Simulation summary

r2SCAN run on MgAg2GeS4(110) (space group Pc) finished: surface energy = 0.3 J/m²
r2SCAN run on NiFe3(24-61) (space group R-3m) finished: surface energy = 2.6 J/m²
r2SCAN run on Ca3Be3Te2O12 (space group Ia-3d), (100) surface finished: surface energy = 1.7 J/m²
r2SCAN run on InY4N3(10-12) (space group P63/mmc) finished: surface energy = 1.4 J/m²
r2SCAN run on VCrON(111) (space group Pmm2) finished: surface energy = 1.8 J/m²
r²SCAN+U run on BaMnFeF7 (space group P21/c), (10-2) surface finished: surface energy = 0.4 J/m²
r2SCAN run on B2AsP(102) (space group I-42d) finished: surface energy = 1.8 J/m²
r2SCAN run on TaSc3N4(010) (space group Cmmm) finished: surface energy = 1.5 J/m²
r²SCAN+rVV10 run on Cd7MgTe8(100) (space group F-43m) finished: surface energy = 0.5 J/m²
r2SCAN run on OsW2N(10-11) (space group P-6m2) finished: surface energy = 3.0 J/m²
r2SCAN run on AlIrY2H12(110) (space group I-42d) finished: surface energy = 0.5 J/m²
r2SCAN run on HfCs2O3(001) (space group Cmce) finished: surface energy = 0.3 J/m²